Calculated properties

Crystal	Case	Functional	Remark	Result
aqueous H2O2 + NH3 oxidation of the Si–H bond of SiF3-H	3 additional explicit water molecules, 1 M preassociated etchant, stepwise oxidation	ωB97M-V/C-PCM//B3LYP-D4	this method missed its lab check; no saddle was found, so a constrained structure stands in for it	free energy of TS1 (Si–O formation with H transfer) relative to the isolated reactants at 25 °C 35.2 kJ mol⁻¹
aqueous cleavage of the Ge-Si bond of Ge(OH)2-Si on an edge of a ten-atom cage cut from silicon and capped with H, as on a (100) face, with Si elsewhere (a cluster model of SiGe) by water	adduct-free direct route in pure H₂O, 3 explicit waters in addition to the reactants	PBE0-D3(BJ)/SMD//B3LYP-D4	this method missed its lab check; no saddle was found, so a constrained structure stands in for it	relative free energy of the first TS at 25 °C (Ge–O formation, Ge–Si rupture and H transfer, separated reactants taken as zero) 127.8 kJ mol⁻¹
the aqueous oxidation of the Ge-Si bond of GeH2(SiH3)-SiH3 (a cluster model of SiGe) by H2O2	2 further explicit waters, etchant at 1 mol/L, multistep oxidation	r2SCAN-D4/SMD//B3LYP-D4	this method missed its lab check; in ωB97M-V/SMD it lies below a neighboring minimum, so is no barrier from that side	G_rel of the 1st TS (Si–O formation with 2-fold H transfer, 25 °C, separated reactants as reference) 102.8 kJ mol⁻¹
NH2O⁻ attack on Si(SiH3)2F-H (a cluster representing silicon) with Si–H cleavage in water	plus 3 explicit H2O, etchant conc. 1 M, proceeding associatively	ωB97M-V/SMD//B3LYP-D4	this method missed its lab check; no saddle was found, so a constrained structure stands in for it	free energy of TS1 (Si–O formation with H transfer) relative to the isolated reactants at 25 °C 25.0 kJ mol⁻¹
Si(NH2)2(OH)-NHSiH3 + H3PO4 reaction in water (Si–N bond breaking, silicon nitride cluster model)	microsolvated with 1 extra H2O, 1 mol·L⁻¹ etchant, associative (via adduct)	LC-ωPBE-D3(BJ)/SMD//B3LYP-D4	this method missed its lab check; the vibrations don't confirm a saddle	free energy of TS1 (Si–O formation with H transfer) relative to the isolated reactants at 25 °C -0.6 kJ mol⁻¹
breaking of the silicon–silicon bond in Si(SiH3)3-SiH3 (a molecular model of silicon) by the F⁻ anion with the NH4⁺ cation in water	3 extra explicit H2O, [preassociated etchant] = 1 M, direct route, no adduct	r2SCAN-D4/SMD//B3LYP-D4	this method missed its lab check; no saddle was found, so a constrained structure stands in for it	G_rel of the first TS (Si-F forming, Si-Si breaking) at 25 °C, referenced to the free reactants 142.6 kJ mol⁻¹
breaking of the silicon-silicon bond in Si(SiH3)F2-SiH3 (a molecular model of silicon) by the OH⁻ ion in water	no further explicit solvent waters, etchant at 1 M, associative pathway	DLPNO-CCSD(T)/CBS//B3LYP-D4 plus ωB97M-V/SMD solvation	this method missed its lab check; no saddle was found, so a constrained structure stands in for it; with so few waters the separated reactants lie too high, so the etchant seems too reactive	first transition-state free energy referenced to the reactants at infinite separation (silicon–oxygen bond formation, 25 °C) 20.4 kJ mol⁻¹
Si-O bond breaking by acid hydrolysis (H3O⁺, aqueous) in the SiH2(GeH3)-OH cluster model of SiGe	plus 3 explicit H2O, etchant conc. 1 M, proceeding associatively	ωB97M-V/C-PCM//B3LYP-D4	this method missed its lab check; in ωB97M-V/SMD it lies below a neighboring minimum, so is no barrier from that side; probably too high, as the hydronium must stay beside the bond	free energy of TS1 (Si–O formation with H transfer) relative to the isolated reactants at 25 °C 44.4 kJ mol⁻¹; ΔG‡ of the second TS (Si–O scission with H transfer, 25 °C) measured from the separated reactants 46.8 kJ mol⁻¹
wet-etch reaction in which liquid water breaks the Si-Si bond of silicon modeled as a Si(OH)3-SiH2SiH3 cluster	extra explicit H2O: 3, medium: pure water, mechanism: associative	LC-ωPBE-D3(BJ)/SMD//B3LYP-D4	this method missed its lab check; in ωB97M-V/SMD it lies below a neighboring minimum, so is no barrier from that side	first transition-state free energy referenced to the reactants at infinite separation (silicon–oxygen bond formation, 25 °C) 53.2 kJ mol⁻¹
Ge–Si bond oxidation in GeH2F-SiH3 (SiGe cluster model) by aqueous H2O2	3 more waters included explicitly, 1 mol dm⁻³ etchant, oxidation proceeds stepwise	r2SCAN-D4/SMD//B3LYP-D4	this method missed its lab check; in ωB97M-V/SMD it lies below a neighboring minimum, so is no barrier from that side	free energy of TS1 (Si–O formation with H transfer) relative to the isolated reactants at 25 °C 53.0 kJ mol⁻¹
OH⁻-mediated Si–O bond scission in the SiO2 model cluster SiF3-OSiH3 in water	plus 4 explicit H2O, etchant conc. 1 M, proceeding associatively	ωB97M-V/SMD//B3LYP-D4	this method missed its lab check; no saddle was found, so a constrained structure stands in for it; in ωB97M-V/SMD it lies below a neighboring minimum, so is no barrier from that side	free energy of TS1 (Si–O formation with H transfer) relative to the isolated reactants at 25 °C 29.0 kJ mol⁻¹
In–As bond oxidation in In(OH)2(H2O)-AsH2 (InAs cluster model) by aqueous Cl2	3 more waters included explicitly, 1 mol dm⁻³ etchant, oxidation proceeds stepwise	LC-ωPBE-D3(BJ)/SMD//B3LYP-D4	this method missed its lab check; no saddle was found, so a constrained structure stands in for it; in ωB97M-V/SMD it lies below a neighboring minimum, so is no barrier from that side; includes the metal's uptake of water; the metal may hold too few waters	Gibbs energy of the first transition state relative to the separated reactants (In-Cl forms, As-Cl forms and Cl-Cl breaks, 25 °C) -5.8 kJ/mol
scission of the germanium–oxygen bond in GeF3-OSiH3 (a molecular model for the oxide of SiGe) by HF in water	plus 3 explicit H2O, etchant conc. 1 M, proceeding associatively	ωB97M-V/C-PCM//B3LYP-D4	this method missed its lab check; no saddle was found, so a constrained structure stands in for it	G_rel of the 1st TS (Ge–F formation with 2-fold H transfer, 25 °C, separated reactants as reference) 35.6 kJ mol⁻¹
HF2⁻-induced cleavage of the Si-C bond of SiF3-CF3 in water (cluster model of an as-deposited or plasma-treated low-k film)	plus 3 explicit H2O, etchant conc. 1 M, proceeding associatively	r2SCAN-D4/SMD//B3LYP-D4	this method missed its lab check; no saddle was found, so a constrained structure stands in for it	first transition-state free energy referenced to the reactants at infinite separation (silicon–fluorine bond formation, 25 °C) 26.2 kJ mol⁻¹
Si(SiH3)3–Cl + HF reaction in water (Si–Cl cleavage, cluster model of Si following a halogen etch)	plus 3 explicit H2O, etchant conc. 1 M, proceeding associatively	LC-ωPBE-D3(BJ)/SMD//B3LYP-D4	this method missed its lab check	free energy of TS1 (Si–F formation with H transfer) relative to the isolated reactants at 25 °C 28.1 kJ mol⁻¹; free energy ΔG of the reaction intermediate referenced to infinitely separated reactants (adduct, 25 °C) 17.3 kJ mol⁻¹; product-complex free energy at 25 °C, referenced to the free reactants 2.8 kJ mol⁻¹
Si(OSiH3)2(GeH3)-GeH3 (native-oxide-capped SiGe cluster model), Si-Ge bond cleavage by F⁻ (aq)	plus 3 explicit H2O, etchant conc. 1 M, proceeding associatively	ωB97M-V/C-PCM//B3LYP-D4	this method missed its lab check	first transition-state free energy referenced to the reactants at infinite separation (silicon–fluorine bond formation, 25 °C) 28.2 kJ mol⁻¹
combined attack of H3PO4(aq) and H3O⁺(aq) that cleaves the Si–N bond in silicon nitride modeled as the cluster Si(NH2)2(OH)-NH2	1 M pre-complexed etchant, +3 explicit H2O, associative route	r2SCAN-D4/SMD//B3LYP-D4	this method missed its lab check; no saddle was found, so a constrained structure stands in for it	first transition-state free energy referenced to the reactants at infinite separation (silicon–oxygen bond formation, 25 °C) -26.7 kJ mol⁻¹
H3PO4-mediated Si–O bond scission in the SiO2 model cluster Si(OSiH3)(OH)2-OSiH3 in water	plus 3 explicit H2O, etchant conc. 1 M, proceeding associatively	ωB97M-V/C-PCM//B3LYP-D4	this method missed its lab check	free energy of TS1 (Si–O formation with H transfer) relative to the isolated reactants at 25 °C 46.2 kJ mol⁻¹; relative free energy ΔG of the adduct IM1 at 25 °C (separated reactants taken as zero) 40.3 kJ mol⁻¹
Ge-Ge bond-breaking attack of HF2⁻(aq) on the Ge(GeH3)(OH)F-GeH3 cluster model of germanium	plus 3 explicit H2O, etchant conc. 1 M, proceeding associatively	r2SCAN-D4/SMD//B3LYP-D4	this method missed its lab check; the vibrations don't confirm a saddle	G_rel of the 1st TS (Ge–F formation with 2-fold H transfer, 25 °C, separated reactants as reference) 25.8 kJ mol⁻¹
aqueous cleavage of the Ge-O bond of Ge(GeH3)2(OH)-OGeH3 (a cluster model of germanium's native oxide) by H2O2 (keeping its O-O bond)	plus 3 explicit H2O, etchant conc. 1 M, proceeding associatively	PBE0-D3(BJ)/SMD//B3LYP-D4	this method missed its lab check; in ωB97M-V/SMD it lies below a neighboring minimum, so is no barrier from that side	G_rel of the 1st TS (Ge–O formation with 2-fold H transfer, 25 °C, separated reactants as reference) 82.3 kJ mol⁻¹; TS2 free energy referenced to the free reactants (H-transfer step, T = 25 °C) 81.5 kJ mol⁻¹
In-P bond breaking by acid hydrolysis (H3O⁺, aqueous) in the InCl2(H2O)-PH2 cluster model of InP	3 additional explicit water molecules, 1 M etchant, hydrolysis	ωB97M-V/C-PCM//B3LYP-D4	this method missed its lab check; includes the metal's uptake of water; the metal may hold too few waters	first-TS Gibbs energy measured from the separated reactants, 2 H transfers, 25 °C 59.7 kJ mol⁻¹
Si–O bond cleavage in Si(OSiH3)(OH)F-OSiH3 (SiO2 cluster model) by HF2⁻ and NH4⁺ in aqueous solution	1 M pre-complexed etchant, +3 explicit H2O, associative route	ωB97M-V/SMD//B3LYP-D4	this method missed its lab check; in ωB97M-V/SMD it lies below a neighboring minimum, so is no barrier from that side	first transition-state free energy referenced to the reactants at infinite separation (silicon–fluorine bond formation, 25 °C) 27.8 kJ mol⁻¹
Si-Si scission by F⁻(aq) (Si model cluster: SiH2(SiH3)-SiH3)	no further explicit solvent waters, etchant at 1 M, associative pathway	ωB97M-V/C-PCM//B3LYP-D4	this method missed its lab check; no saddle was found, so a constrained structure stands in for it; with so few waters the separated reactants lie too high, so the etchant seems too reactive	first transition-state free energy referenced to the reactants at infinite separation (silicon–fluorine bond formation, 25 °C) 0.3 kJ mol⁻¹; G_rel of the second TS (Si–Si bond rupture, 25 °C, zero at the isolated reactants) 23.5 kJ mol⁻¹
scission of the hafnium–oxygen bond of Hf(OH)3-OTi(OH)3, a cluster model of doped or mixed HfO2, by H3PO4 in water	microsolvated by 3 extra waters, 1 mol/L etchant, metal binds the entering ligand first	ωB97M-V/C-PCM//B3LYP-D4	this method missed its lab check; includes the metal's uptake of water; the metal may hold too few waters; forms with a further bridge, which can be much lower, were left out	first transition-state free energy referenced to the reactants at infinite separation (hafnium–oxygen bond formation, 25 °C) -74.1 kJ mol⁻¹; TS2 free energy referenced to the free reactants (H-transfer step, T = 25 °C) -80.8 kJ mol⁻¹; ΔG of the second intermediate vs. separated reactants (bond intact, new ligand other than H2O on the metal, 25 °C) -113.2 kJ mol⁻¹; relative Gibbs energy of TS3 (Hf-O scission, 25 °C, separated reactants = 0) -51.3 kJ mol⁻¹
Ga–As bond cleavage in Ga(OH)2(H2O)-AsH2 (GaAs cluster model) by acetic acid in aqueous solution	microsolvated by 3 extra waters, 1 mol/L etchant, metal binds the entering ligand first	ωB97M-V/C-PCM//B3LYP-D4	this method missed its lab check; in ωB97M-V/SMD it lies below a neighboring minimum, so is no barrier from that side; includes the metal's uptake of water; the metal may hold too few waters	free energy of TS1 (Ga–O formation with H transfer) relative to the isolated reactants at 25 °C -17.3 kJ mol⁻¹
the aqueous oxidation of the Ge-Ge bond of Ge(GeH3)2(OH)-GeH3 (a cluster model of germanium) by H2O2 with HF	3 further explicit waters, etchant at 1 mol/L, its parts already together, multistep oxidation	ωB97M-V/SMD//B3LYP-D4	this method missed its lab check; no saddle was found, so a constrained structure stands in for it	free energy of TS1 (Ge–O formation with H transfer) relative to the isolated reactants at 25 °C 50.0 kJ mol⁻¹
solution-phase oxidation by HO2⁻ of the Ge–Si linkage in Ge(SiH3)F2–SiH3 (a cluster mimicking SiGe, with water as solvent)	3 more waters included explicitly, 1 mol dm⁻³ etchant, oxidation proceeds stepwise	ωB97M-V/SMD//B3LYP-D4	this method missed its lab check; no saddle was found, so a constrained structure stands in for it	first transition-state free energy referenced to the reactants at infinite separation (germanium–oxygen bond formation, 25 °C) 11.5 kJ mol⁻¹; relative Gibbs energy of TS3 (Ge-Si scission, 25 °C, separated reactants = 0) -4.0 kJ mol⁻¹
Si-H bond of Si(SiH3)2F-H, a model cluster for silicon, oxidized by aqueous H2O2 in the presence of F⁻	3 additional explicit water molecules, 1 M preassociated etchant, stepwise oxidation	r2SCAN-D4/SMD//B3LYP-D4	this method missed its lab check; no saddle was found, so a constrained structure stands in for it	free energy of TS1 (Si–O formation with H transfer) relative to the isolated reactants at 25 °C 31.3 kJ mol⁻¹
aqueous oxidation of the Si-Sb bond of SiF3-SbH2 (a cluster model of antimony-doped silicon) by HO2⁻	3 more waters included explicitly, 1 mol dm⁻³ etchant, oxidation proceeds stepwise	LC-ωPBE-D3(BJ)/SMD//B3LYP-D4	this method missed its lab check; no saddle was found, so a constrained structure stands in for it	first transition-state free energy referenced to the reactants at infinite separation (silicon–oxygen bond formation, 25 °C) 20.2 kJ mol⁻¹
aqueous-phase Si–Si bond scission by water (aided by H3PO4) in the Si(SiH3)3-SiH3 cluster model of Si	plus 3 explicit H2O, etchant conc. 1 M, proceeding associatively	LC-ωPBE-D3(BJ)/SMD//B3LYP-D4	this method missed its lab check; in ωB97M-V/SMD it lies below a neighboring minimum, so is no barrier from that side	G_rel of the 1st TS (Si–O formation with 2-fold H transfer, 25 °C, separated reactants as reference) 151.7 kJ mol⁻¹; Gibbs free energy of TS3 (2 H transfers) relative to the separated reactants at 25 °C 167.1 kJ mol⁻¹
cleavage of Si((CH2)3NH2)(OH)2-OSiH3 at its Si-O bond by H3PO4 in water, as a cluster model for a low-k film or a silane monolayer	plus 3 explicit H2O, etchant conc. 1 M, proceeding associatively	ωB97M-V/SMD//B3LYP-D4	this method missed its lab check; in ωB97M-V/SMD it lies below a neighboring minimum, so is no barrier from that side	first transition-state free energy referenced to the reactants at infinite separation (silicon–oxygen bond formation, 25 °C) 9.2 kJ mol⁻¹
aqueous oxidation of the Si-H bond of Si(SiH3)2(OH)-H (a cluster model of silicon) by H2O2 with HF	3 additional explicit water molecules, 1 M preassociated etchant, stepwise oxidation	ωB97M-V/SMD//B3LYP-D4	this method missed its lab check; in ωB97M-V/SMD it lies below a neighboring minimum, so is no barrier from that side	free energy of TS1 (Si–O formation with H transfer) relative to the isolated reactants at 25 °C 67.3 kJ mol⁻¹